- bixbyite Sc2O3, vanadium substituting for Sc, 24d site, 6-fold O coordination, mean distance 2.12 Å: HSE06 hybrid DFT V–O nearest-neighbour bond length for charge +2 1.82 angstrom, V off-site displacement, q = +2 0.02 angstrom, V–O nearest-neighbour bond length for charge +1 1.89 angstrom, V off-site displacement, q = +1 0.02 angstrom, V–O nearest-neighbour bond length for charge 0 2.01 angstrom, V off-site displacement, q = 0 0.02 angstrom
- monoclinic HfO2(-111) bearing 2.3 terminal OH and 2.3 bridging OH per nm² (hydroxylated), reaction O-GaMe2* + H2O → O-GaMe(OH)* + CH4 (co-reactant's ligand exchange; following O-H* + GaMe3 → O-GaMe2* + CH4; the grafted Ga is bonded to one O and one OH of the surface), lateral cell size 1.31 nm²: r2SCAN+rVV10 ZPE contribution to Ea (from the adsorbed state) -0.11 eV, change in zero-point energy from the separated reactants to the transition state 0.01 eV, zero-point energy correction to the adsorption energy before reaction 0.12 eV, zero-point energy correction to the reaction energy (separated reactants to separated products) 0.07 eV
- SiH4* → SiH3* + H* on Cl-precovered, Si-terminated TaSi2(10-12) (9.2 Cl/nm²), lateral cell area: 1.53 nm²: harmonic transition-state theory on RPBE//rev-vdW-DF2 (remark: the surface itself rearranges; an adsorbed state may be short-lived; the layer has a lower arrangement that the search missed; the layer rearranges into a higher form than its reference, and a lower one may exist; may include a further rebuilding of the surface; the layer is metastable; the reactant is unbound in this method, so this means little) base-10 logarithm of the forward reaction rate constant in s⁻¹ at 200 °C -8.8, base-10 logarithm of the forward reaction rate constant in s⁻¹ at 300 °C -5.5, base-10 logarithm of the forward reaction rate constant in s⁻¹ at 400 °C -3.2
- reaction Si3H8* + Cl* → SiH3SiH2SiH2* + HCl* on Si-terminated NbSi2(10-12) precovered with 9.1 Cl per nm², lateral cell area: 1.53 nm²: harmonic transition-state theory on RPBE//rev-vdW-DF2 (remark: the surface itself rearranges; the layer rearranges into a lower form than its reference; the layer rearranges into a higher form than its reference, and a lower one may exist; the layer has a lower arrangement that the search missed; the barrier may be too high, as the path starts above the reactants' lowest state; the search may have missed a lower arrangement of the layer; may include a further rebuilding of the surface) log10 of the reverse rate constant in s⁻¹ at 300 °C, per site at unit coverages -13.6
- rutile (TiO2), complex formed by F substituting for O and Mg substituting for Ti, charge state 0, total spin 1/2, approximate point group C1: r2SCAN on HSE06 geometries (remark: this charge is never the stable one) integrated spin density summed over all F sites 0.00 electrons, integrated spin density summed over all Mg sites 0.00 electrons, integrated spin density summed over all O sites 1.08 electrons, integrated spin density summed over all Ti sites -0.07 electrons
- Si2N2O in Cmc21, complex formed by B substituting for Si and P substituting for Si, charge +1, spin 1/2, about C1 symmetry, nucleus: N with 3 Si at 1.70 to 1.75 Å, 2.74 Å from the atom with the most spin: HSE06 hybrid DFT (remark: not fully relaxed) site-projected net spin of p character (PAW sphere) 0.031 electrons
- amorphous ternary oxide containing gallium and zinc in a mole ratio of 1 to 5, O atom (bonded to 4 Zn; 3.04 Å from the defect) at interstitial H (charge -1; as H on metal; nearest metals Zn at 1.7 Å, Zn at 1.7 Å, Zn at 2.2 Å, Zn at 2.8 Å and Zn at 3.4 Å): r2SCAN meta-GGA (remark: such values missed their lab check; a learned potential made the glass; usually not the lowest form at this charge) ¹⁷O quadrupole coupling C_Q (eQV_zz/h) 2.13 MHz, EFG asymmetry parameter η 0.88
- amorphous ternary oxide containing indium and gallium in a mole ratio of 1 to 5, O atom (bonded to 3 Ga; 3.30 Å from the defect) at an O vacancy (charge +2; the missing O was bonded to 1 In and 2 Ga; nearest metals Ga at 2.2 Å, Ga at 2.4 Å, Ga at 2.8 Å, Ga at 2.8 Å and In at 2.9 Å): LAK on r2SCAN geometries (remark: such values missed their lab check; a learned potential made the glass) ¹⁷O quadrupole coupling C_Q (eQV_zz/h) 3.94 MHz
- amorphous GeO2, one H2O molecule, at one cell's lowest site, centred 2.35 Å from the nearest atom of the undisturbed glass, closest contact H to O 1.74 Å: PBE0-D3(BJ) on r2SCAN+rVV10 geometries (remark: not checked against measurements; a learned potential made the glass) ΔE_sol (free gas → dissolved state, negative if exothermic) -0.74 eV
- Pd2Si in P-62m, interstitial Ir (Ir_{i}) diffusion: RPBE on r2SCAN geometries (remark: not checked against measurements) energy cost of the true interstitial over the most stable form, where it replaces a host atom on its site 0.28 eV
- SiO2(101) (α-cristobalite, 4.9 single silanols/nm²), reaction Al-O-H* + SiMe3(NMe2) → Al-O-SiMe3* + HNMe2 (next cycle's ligand exchange; following O-H* + AlMe3 → O-AlMe2* + CH4 and then O-AlMe2* + H2O → O-AlMe(OH)* + CH4 and then O-AlMe(OH)* + H2O → O-Al(OH)2* + CH4; the grafted Al is bonded to one O and one OH of the surface), lateral cell size 1.63 nm²: HSE06-D3(BJ)//r2SCAN+rVV10 (remark: r2SCAN+rVV10 missed its lab check on barriers; a higher saddle may lie on the way; the barrier may be largely the molecule's release from another site; the saddle covers only a later part of the step; the saddle covers only part of the step; the starting surface has a lower form) reverse activation barrier Ea,r with respect to the adsorbed products 1.13 eV
- one boron atom on suspended defect-free monolayer 1H-WS2, at the point of landing: r2SCAN+rVV10 (remark: bonds of the sheet break open) separation from the middle plane of the host sheet 1.62 angstrom, net atomic charge of B from Bader analysis 1.10 e, magnetic moment in the PAW sphere of B 0.02 Bohr magnetons, nearest-neighbor distance from guest B to sheet S 1.84 angstrom, nearest-neighbor distance from guest B to sheet W 2.10 angstrom, largest shift in position of a sheet atom 0.50 angstrom
- dimerized Si(100) (2×1) fully covered by OH/H pairs, one per dimer, with the OH groups in line along one side of the row, surface Si atom (bonded to H and 2 Si, and to Sn of the adsorbate; 1.6 Å below the adsorbate-free surface's top heavy atom) beside reacted SnCl4 (split into Cl3Sn (on Si) and Cl (on Si)), adsorbed at a surface density of 0.85 × 10¹⁴ per cm²: HSE06 ΔSCF on r2SCAN+rVV10 geometries (remark: its lab check passed, but had no case like this; the surface is metastable, as it has a lower form; other products may be lower) Si 2p3/2 core ionization energy (relative to the vacuum level of the surface with no adsorbate, calibrated using one experimental peak) 104.31 eV, binding energy offset of the silicon 2p3/2 photoemission peak from the substrate's own peak 0.63 eV
- gaseous GaHEt, name: ethylhydridogallium: binary-encounter-Bethe (BEB) theory on Hartree-Fock orbitals with an ωB97M-V threshold (remark: this method missed its lab check) total electron-impact ionization cross section at the peak 9.47 Å²
- O DB with two Hf back bonds near the amorphous HfO2/monolayer MoS2 interface, 1.5 Å into the amorphous HfO2 from interface 2, total charge 0, reaction: O-H + H′2 → O-H′ + HH′: RPBE + transition-state theory with a kT/h prefactor (remark: one path at one site in one model; may include a change elsewhere in the stack; not checked against measurements) log₁₀ of the forward reaction rate (s⁻¹) including zero-point energy at 125 °C -9.3, log₁₀ of the forward reaction rate (s⁻¹) including zero-point energy at 400 °C 0.0, zero-point-corrected log10 of the reverse reaction rate in s⁻¹ at 125 °C -5.2, zero-point-corrected log10 of the reverse reaction rate in s⁻¹ at 400 °C 2.4
- SiC in P63mc, Mg on Si's site at the threading edge (a-type) dislocation, 4H polytype, Burgers vector 1/3⟨11-20⟩, line along [0001], glide plane (1-100), lowest core structure found, one defect per 10.1 Å of line: r2SCAN meta-GGA distance between magnesium and its closest atom in the bulk, charge -2 2.09 angstrom, Löwdin charge of Mg in the bulk, charge state -2 1.58 e